an O vacancy with added F near the interface of orthorhombic Hf0.5Zr0.5O2(100) on amorphous Al2O3 (a-Al2O3 side of interface 1, d = 0.0 Å) was studied in HISS (remark: one site in one model; the glass itself may hold the carrier; the same calculation in HSE06 missed its lab check), where its thermodynamic transition level (+1/-1) with respect to the valence band maximum of orthorhombic Hf0.5Zr0.5O2 equals 6.01 eV. Within DFT (r2SCAN), Si at the Hf site near the interface of orthorhombic Hf0.5Zr0.5O2(100) on a-SiO2 (0.1 Å from interface 1 in a-SiO2, coordinated by 6 O) (remark: one site in one model; one charge is only metastable; includes a wider rearrangement of the stack; not converged with the cell's size; the same calculation in HSE06 missed its lab check) is found to have a thermodynamic transition level (0/-1) with respect to the valence band maximum of orthorhombic Hf0.5Zr0.5O2 of 4.73 eV.